Computed values

Compound; System; Method; Remark; Result
GaN (wurtzite), Zn content 8.33% and Sn content 8.33% of cation sites; stress-free, one quasi-random Ga40Zn4Sn4N48 cell; r2SCAN+rVV10; -; "effective coordination of Ga atoms 4.0; mean interatomic distance from Ga to its bonded neighbors 1.947 Å; effective coordination of Zn atoms 4.0; mean interatomic distance from Zn to its bonded neighbors 2.027 Å; effective coordination of Sn atoms 4.0; mean interatomic distance from Sn to its bonded neighbors 2.049 Å"
gas-phase ion-pair formation e⁻ + AlMe(tBu) → Al(tBu)⁺ + CH3⁻ + e⁻; -; PBE0-D3(BJ)//ωB97X-D3(BJ); not checked against measurements; thermochemical threshold at 0 K 8.89 eV
8-formula-unit SrTiO3 perovskite supercell with 1 Ce substituted for Ti; stress-free, space group R3; HSE06 on r2SCAN+rVV10 geometries; not checked against measurements; calculated energy band gap 4.00 eV
amorphous InGaZnO4 (a-InGaZnO4); "In atom (neighbours O at 2.15, 2.17, 2.27 and 2.37 Å; nearest metal Zn at 2.95 Å; 2.23 Å from the defect) with the most spin in its sphere at an O vacancy holding one H (charge 0; as H on metal; the missing O was bonded to 2 In, 1 Ga and 1 Zn; nearest metals Ga at 2.1 Å, In at 2.2 Å, Zn at 2.3 Å, In at 2.3 Å and Zn at 3.3 Å)"; LAK on r2SCAN geometries; "a learned potential made the glass; the structure isn't a minimum in HSE06; it may ionize in a larger cell; this form is never the stable one in HSE06"; "spin-up minus spin-down s-electron count in the atomic PAW sphere 0.220 electrons; np↑ − np↓ within the atomic PAW sphere 0.085 electrons; d-projected spin population within the atomic PAW sphere -0.005 electrons"